First-principles data

At the rev-vdW-DF2//r2SCAN+rVV10 level, the reaction Ge2H6(g) + Cl* → GeH3* + GeH3Cl(g) (exchange with a surface group; the two bonds swap partners) at a surface Ge atom next to Si on Si(001)-2x1:Cl (2.36 nm² supercell) (remark: not checked against measurements; a lower path may exist; includes a rearrangement after desorption) shows a ΔE‡_overall, largest rise from any state to a subsequent one, desorption step included of 1.96 eV. At the rev-vdW-DF2//r2SCAN+rVV10 level, the etch step *Pt + *F → PtF(g) (the Pt is an adatom, and takes F from the terrace) on F-covered Pt(111) (0.9 F atoms per nm² on the terrace) (1.07 nm² supercell) (remark: not checked against measurements; another form of the site takes a further ligand with no barrier; its electronic state is in doubt; the open-shell product is less sure; the saddle may be that of another motion) shows a max_(i<j) (Ej − Ei) along the reaction path, including desorption of 4.67 eV.